Calculated properties

- baddeleyite (ZrO2), substitutional Ru on the Zr site, charge +1, spin 3/2, about C1 symmetry, nucleus: O with 1 Ru at 2.04 Å and 3 Zr at 2.19 to 2.34 Å, 2.04 Å from the atom with the most spin: HSE06 PAW-sphere p spin population of the atom 0.055 electrons
- corundum (Al2O3), complex of substitutional Zn on the Al site and substitutional N on the O site, charge +1, spin 1/2, about C1 symmetry, nucleus: O with 4 Al at 1.85 to 2.01 Å, 2.59 Å from the atom with the most spin: HSE06 (remark: this charge is never the stable one) PAW-sphere p spin population of the atom 0.037 electrons
- HfO2 in Pca21, complex of substitutional Ta on the Hf site and substitutional Mg on the Hf site, charge 0, spin 1/2, about C1 symmetry, nucleus: O with 2 Hf at 1.99 to 2.08 Å and 1 Mg at 2.14 Å, 2.66 Å from the atom with the most spin: HSE06 (remark: this charge is never the stable one; the electron may be partly the host's own) PAW-sphere p spin population of the atom 0.032 electrons
- wurtzite AlN in P63mc, complex of an Al vacancy defect and substitutional Ga on the Al site, charge -1, spin 1, about C1 symmetry, nucleus: N with 3 Al at 1.87 to 1.89 Å, with the most spin: HSE06 PAW-sphere p spin population of the atom 0.510 electrons